DFT results

## W (Im-3m), under a constant hydrostatic tension of 2 GPa, in tension along [100], other stresses relaxed, stress and strain counted from the hydrostatic state
DFT (r2SCAN) results
true stress at 1% elongation: 4.42 GPa
true stress at 2.5% elongation: 10.4 GPa
true stress at 5% elongation: 18.7 GPa
true stress at 7.5% elongation: 25.2 GPa
true stress at 10% elongation: 29.4 GPa
true stress at 12.5% elongation: 30.8 GPa

## gas-phase dissociative ionization e⁻ + GeCl4(py) → GeCl4⁺ + pyridine + 2 e⁻, py: pyridine
r2SCAN-D4//ωB97X-D3(BJ) results
remark: not checked against measurements
0 K thermochemical threshold energy: 11.26 eV

## gaseous CrF2, name: chromium difluoride
ωB97M-V//ωB97X-D3(BJ) results
remark: not checked against measurements
vertical ionisation energy (VIE): 10.07 eV
IE_ad: 9.74 eV
electron affinity at the fixed neutral geometry: 1.01 eV
adiabatic electron affinity (EA_a): 1.53 eV
anion VDE: 1.76 eV

## loss of Cl⁻ from IrCl4 on gas-phase electron attachment to leave neutral IrCl3
r2SCAN-D4//ωB97X-D3(BJ) results
remark: not checked against measurements
0 K thermochemical threshold energy: -0.94 eV

## near-interface V_O at Si(001)/SiO2, interface model 2, distance to interface 1 = 1.4 Å, in a-SiO2, Si coordination number 2
hybrid DFT (HSE06) results
remark: one site in one model; shallow levels aren't counted
stable charge q for EV ≤ EF ≤ EC of Si: 0.00 e

## TiCl4 adsorbed on GaAs(100)-(2×2), ending in As-S pairs, associative (non-dissociative) adsorption at 0.78 nm⁻²
RPBE-D3//r2SCAN+rVV10 results
remark: not checked against measurements
E_ads (negative for stable adsorption): -0.57 eV

## cyclo[CH2CH2CH2CH2CH] adsorbed on Sc/Si-terminated ScSi(010) (axes c < a < b)
rev-vdW-DF2 results
remark: the program warned about an electronic state
smallest bond length between C of the adsorbate and Sc of the surface: 2.43 angstrom
smallest bond length between H of the adsorbate and Sc of the surface: 2.14 angstrom
length of the longest C-C bond within the adsorbed species: 1.55 angstrom

## HfO2 in non-crystalline form, reaction Hf-O + H2O → Hf-OH + H-O of one molecule with one Hf-O bond, for one 2.21 Å bond chosen as representative, with 6 O around the Hf under attack and 4 Hf around the leaving O, at 92°, 97° and 121° to the bond
r2SCAN+rVV10 results
remark: barely checked against measurements; a learned potential made the glass; other bonds change too; probably about 0.2 eV too low, to judge by coupled cluster on molecules; the search is unsure in glasses with a metal
ETS (vs. free gas + empty glass): 1.32 eV
activation barrier ΔE‡ referenced to the molecule's most stable precursor state at the bond: 0.47 eV